Computed values

crystal & symmetry & case & method & remark & result \\
\hline
solid Hf(C15H28N3)(NMe2)3 (C15H28N3 has SMILES CN(C)C(=NC1CCCCC1)[N-]C1CCCCC1) & - & molecular solid, P21/c, 4 f.u. per primitive cell, assumed isostructural with the titanium analogue & r2SCAN+rVV10//rev-vdW-DF2 & the same calculation in rev-vdW-DF2 missed its lab check on differences between like compounds & sublimation energy at 0 K without ZPE 152.6 kJ/mol; heat of sublimation at 298 K (approximated as static energy − 2RT) 147.7 kJ/mol \\
regular Si-Si bond near the SiO$_2$/relaxed Si$_{0.5}$Ge$_{0.5}$(001) interface & - & 0.7 Å into the Si0.5Ge0.5 from interface 2, total charge 0, reaction: Si-Si + H2O → Si-OH + H-Si & r2SCAN & one path at one site in one model; only H's modes are counted; not checked against measurements & zero-point energy of the transition state minus that of the reactant state, with hydrogen -0.196 eV; ΔE$_{ZPE}$‡ (forward, D) -0.139 eV; zero-point contribution to the barrier of the back reaction with hydrogen -0.092 eV; change in reverse barrier height due to zero-point energy, D case -0.065 eV; ZPE(final state) − ZPE(initial state), H isotope -0.104 eV; ZPE correction to the reaction energy (D) -0.073 eV \\
hydroxylated monoclinic HfO2(001), with 7.6 bridging OH per nm² & - & band of the antisymmetric Hf-O stretch of O bonded to three Hf (mixed with the symmetric Hf-O stretch of OH bonded to two Hf; the 3rd highest in wavenumber of 3 such; one mode per cell) at the reacting site after the step O-H* + HfCl4 → O-HfCl3* + HCl, 1.1 nm² cell & PBEsol & not checked against measurements; the product may have lower forms; less sure, as it couples to atoms that were held & per-cell infrared absorption intensity for light polarized normal to the surface 0.3 km/mol \\
hexagonal lanthanum oxide & - & vacancy-aluminum pair (V$_{O}$–Al$_{La}$), charge -2, spin 1, on the O site with 4 La at a mean 2.39 Å, about C1 symmetry, nucleus: La with 7 O at 2.31 to 2.75 Å, 8.73 Å from the atom with the most spin & HSE06 & hardly checked against measurements for such a metal; the ground state is unsure; probably depends on the cell's size; the orbital term is left out, and may be large; the isotropic part lacks core polarization & smallest-magnitude principal value of the HFC tensor A(¹³⁹La) 12.6 MHz; intermediate-magnitude principal value of the ¹³⁹La hyperfine tensor 13.2 MHz; largest-magnitude principal value of the HFC tensor A(¹³⁹La) 13.5 MHz \\
amorphous Ga2O3 & - & O atom (bonded to 3 Ga; 3.10 Å from the defect) at an O vacancy holding one H (charge -1; as H on metal; the missing O was bonded to 3 Ga; nearest metals Ga at 1.7 Å, Ga at 1.7 Å, Ga at 2.0 Å, Ga at 3.3 Å and Ga at 3.3 Å) & r2SCAN & such values missed their lab check; a learned potential made the glass; metals trap two of the electrons & ¹⁷O quadrupole coupling C_Q (eQV_zz/h) 5.00 MHz; EFG asymmetry parameter η 0.52 \\
clean MgO(100) & - & N atom (bonded to 2 C and Hf) of intact adsorbed Hf(NEtMe)4, areal coverage of 0.71 per square nanometer & HSE06 ΔSCF on r2SCAN+rVV10 geometries & not checked against measurements & N 1s core-level shift relative to N bonded to 2 C and one Hf in gas-phase Hf(NEtMe)4 -1.07 eV \\
amorphous InGaO_x (In/Ga = 3/1) & - & O atom (bonded to 3 In at 2.04 to 2.15 Å) (the higher in coupling of 2 such), defect-free, melt-quenched sample 6 & LAK on r2SCAN geometries & such values missed their lab check; a learned potential made the glass & ¹⁷O quadrupole coupling C_Q (eQV_zz/h) 5.35 MHz \\
pristine (111) facet of Ni & - & ordered monolayer of the carboxylic acid C7H5F9O2 (R-COOH → RCOO* + ½ H2, R = 1H,1H,2H,2H-perfluorohexyl), 1-molecule cell, 3.21 molecules/nm² & r2SCAN+rVV10 on rev-vdW-DF2 geometries & not checked against measurements & reaction energy per molecule relative to the uncoated surface and gas-phase molecules (negative = favorable) -1.61 eV; work function of the unfunctionalized surface 5.01 eV \\
a shorted capacitor of wurtzite ZnO (0001) between Mo(110) electrodes & - & 8 cation planes thick, bcc Mo strained to fit the film, single domain, planes counted from the interface that the polarization points away from & r2SCAN+rVV10 & not checked against measurements; an interface reacted & out-of-plane polar displacement of cations relative to anions in cation layer 1 0.97 Å; out-of-plane polar displacement of cations relative to anions in cation layer 2 0.65 Å; out-of-plane polar displacement of cations relative to anions in cation layer 3 0.64 Å; out-of-plane polar displacement of cations relative to anions in cation layer 4 0.63 Å; out-of-plane polar displacement of cations relative to anions in cation layer 5 0.63 Å; out-of-plane polar displacement of cations relative to anions in cation layer 6 0.62 Å \\
w-aluminum nitride & - & aluminum-site manganese, charge +2, spin 1, about C3v symmetry, nucleus: Al with 4 N at 1.89 Å, 5.02 Å from the atom with the most spin & HSE06 & the isotropic part lacks core polarization & smallest-magnitude principal value of the ²⁷Al hyperfine tensor -0.34 MHz; principal ²⁷Al hyperfine coupling of second-largest magnitude -0.78 MHz; largest-magnitude principal value of the ²⁷Al hyperfine tensor -0.78 MHz \\
4H-silicon carbide & - & scandium-scandium pair (Sc$_{Si}$–Sc$_{Si}$), 4H polytype, charge -1, spin 1/2, on the quasi-cubic site of Si and the quasi-cubic site of Si, about C1 symmetry, nucleus: C with 2 Si at 1.81 to 1.82 Å and 2 Sc at 2.09 to 2.12 Å, with the most spin & r2SCAN on HSE06 geometries & in a test radical the isotropic part was over 25% off the all-electron value & ¹³C Fermi contact term a 77.1 MHz; dipolar part of the ¹³C hyperfine interaction, (A∥ − A$_{iso}$)/2 52.0 MHz \\
amorphous In-Zn oxide (In:Zn = 1:2) & - & In atom (bonded to 5 O; 3.49 Å from the defect) at an O vacancy holding one H (charge -1; as H on metal; the missing O was bonded to 2 In and 2 Zn; nearest metals Zn at 1.9 Å, In at 2.1 Å, Zn at 2.4 Å, In at 2.5 Å and Zn at 2.9 Å) & HSE06 on r2SCAN geometries & such values missed their lab check, which had only other elements; a learned potential made the glass; it may ionize in a larger cell; metals trap two of the electrons, and in HSE06 such forms are almost never as stable as charge +1; includes a lasting rearrangement of the glass & nuclear quadrupole interaction constant C_Q(¹¹⁵In) -246 MHz \\
N at a subsurface interstitial site of Si-terminated TaSi$_2$(10$\bar{1}$2) & - & 10 N* per cell, areal density 9.8 nm⁻², weakest-binding one moved to its minimum-energy site 2.15–4.3 Å under the surface, other N* staying adsorbed & rev-vdW-DF2 & the layer reconstructs the surface, and other reconstructions may be lower & magnitude of the largest host-atom displacement from all N in the simulation cell 1.46 Å; lattice distortion energy of the host per cell, induced by all N atoms together 8.59 eV \\
tungsten disilicide & I4/mmm, no. 139 & C substituting for W in an off-center position & RPBE & not checked against measurements; may not be converged with the cell's size & formation energy relative to the most stable C site in the extreme W-rich limit, where a native defect has zero formation energy 5.48 eV; formation energy relative to the most stable C site in the extreme Si-rich limit, where a native defect has zero formation energy 0.00 eV; formation energy relative to the most stable C site, at the midpoint of the chemical potential range 1.84 eV \\
GeH$_4$ on wurtzite ZnO(0001) hydroxylated with 5.6 bridging OH per square nanometre & - & molecular adsorption, coverage 0.92 nm⁻² & r2SCAN+rVV10 & the slab has an unscreened polarization field & net QTAIM charge of the adsorbate -0.01 e; VL shift upon adsorption 0.07 eV \\
a 6-atom Zn cluster on bare TiC(100) & - & unreacted with the surface & r2SCAN+rVV10 & this method missed its lab check; a larger cell may hold a lower, longer shape & E(heaped or upright) − E(flat-lying) 0.01 eV \\
amorphous organosilicate dielectric (SiCOH) averaging 0.33 methyl groups per silicon atom (simulated as Si$_{30}$C$_{10}$O$_{55}$H$_{30}$) & - & reaction Si-CH3 + H2S → Si-SH + CH4 of one molecule with one Si-CH3 bond, for one 1.84 Å Si–C bond selected for low transition-state energy, attacked Si coordinated by 3 O and 1 C, leaving C by 3 H and 1 Si, at 111°, 111° and 111° to the breaking bond & r2SCAN+rVV10 & barely checked against measurements; the glass is a bond-switching model; probably about 0.2 eV too low, to judge by coupled cluster on molecules & saddle-point energy (isolated molecule + pristine glass taken as zero) 2.06 eV; reaction barrier measured from the molecule's most stable state beside the bond 2.45 eV \\
O diffusion along the coincidence interface of Ir(111) with bcc Ta(110) & - & matched at 6:5 surface cells, rotated by 19.5°, Ta strained by 0.8% and -1.3% & RPBE & the same calculation in r2SCAN missed its lab check; an idealized interface; metastable, as the host can rebuild around the defect; the defect probably lies lower away from the interface & ΔE$_{seg}$ (reference: most stable solute site in bulk Ir, negative = segregation favored) -2.74 eV \\
a single Cu adatom at an A step (with a square microfacet) of Re(0001) & - & - & RPBE & - & E(step foot) − E(terrace) -0.600 eV \\
non-crystalline Al$_2$O$_3$ layer over a non-crystalline SiO$_2$ underlayer & - & O atom (bonded to 2 Al at 1.71 to 1.72 Å with an angle of 167°; 3.3 Å from the defect's centre; 4.7 Å into the amorphous Al2O3 from the interface) at an O vacancy with added 2 H (charge +4; 2.0 Å into the amorphous Al2O3 from the interface) in a stack & PBEsol ΔSCF on HSE06 geometries & atoms' shifts narrowly missed their lab check; one small model of the interface; includes a wider rearrangement of the stack; an unsure alignment; atoms move off their sites; the passivant doesn't stay bonded at the defect & O 1s core-level shift relative to the same atom in the defect-free structure 2.36 eV; O 1s binding-energy shift excluding final-state screening, vs. the same atom with no defect 2.49 eV; final-state relaxation contribution to the O 1s BE shift vs. the same atom with no defect -0.13 eV \\
Σ11 (113)[1$\bar{1}$0] symmetric tilt grain boundary in L1₂ Al$_3$Sc with W at the Al site & - & boundary loaded with 0.9 solute atoms per nm² & r2SCAN & not checked against measurements & lowest segregation energy relative to the same kind of site in bulk Al$_3$Sc (negative if bound) -0.17 eV \\
amorphous Ga-Zn oxide (Ga:Zn = 5:1) & - & 11 O atoms (those within 4 Å of the defect) at an O vacancy (charge +2; the missing O was bonded to 3 Ga; nearest metals Ga at 1.9 Å, Ga at 2.8 Å, Ga at 2.9 Å, Ga at 3.1 Å and Ga at 3.6 Å) & r2SCAN & not checked against measurements; a learned potential made the glass; includes a lasting rearrangement of the glass; without the cell's charged background, about 0.2 eV higher per unit of positive charge & initial-state contribution to the mean oxygen 1s binding-energy shift from the same atoms in the absence of the defect 0.12 eV \\
amorphous In-Ga-Zn-O (In:Ga:Zn = 3:2:1) & - & In atom (bonded to 5 O at 2.09 to 2.21 Å), defect-free, melt-quenched sample 8 & r2SCAN with semicore states & such values missed their lab check, which had only other elements; a learned potential made the glass & nuclear quadrupole interaction constant C_Q(¹¹⁵In) -134 MHz \\
oxidative addition Mo(C$_6$H$_6$)(CO)$_2$(g) + HCl(g) → MoH(C$_6$H$_6$)Cl(CO)$_2$(g) & - & - & transition-state theory with Eckart tunneling on ωB97M-V//ωB97X-D3(BJ) & this method missed its lab check on rates; in ωB97M-V at 300 °C it's limited by collisions, so only an upper bound; part of the path wasn't followed, so the barrier may be higher; overstated, as the saddle lies below the reactants; may be far slower at low pressure & high-pressure-limit log₁₀(reaction efficiency per collision) at 100 °C 0.0; high-pressure-limit log₁₀(reaction efficiency per collision) at 200 °C 0.0; high-pressure-limit log₁₀(reaction efficiency per collision) at 300 °C 0.0; high-pressure-limit log₁₀(reaction efficiency per collision) at 400 °C -0.1 \\